Computed values

bare W(110), surface W atom (bonded to 10 W, and to Si and I of the adsorbate; 0.1 Å above the adsorbate-free surface's top heavy atom; one of 2 alike) beside reacted SiI4 (split into Si (on W) and 4 × I (on W)), coverage 0.88 per nm² by r²SCAN on r²SCAN+rVV10 geometries (remark: other products may be lower) => net Bader charge of the tungsten atom in the ground state 0.05 e, QTAIM charge of W in the presence of the core hole, including the hole's charge -0.59 e, full span of initial-state W 4f7/2 XPS shifts within the set of like atoms (highest − lowest) 0.21 eV